| Compound | Symmetry | Method | Hill shear modulus [GPa] | Aggregate Young's modulus Y (VRH) [GPa] | Elastic constant C11 [GPa] | Elastic constant C12 [GPa] | Elastic constant C13 [GPa] | Elastic constant C33 [GPa] |
|---|---|---|---|---|---|---|---|---|
| Mg3Pt2Sc3 | P-62m, hexagonal | DFT-PBEsol | 27.30 | 73.87 | 125.8 | 67.55 | 68.40 | 99.74 |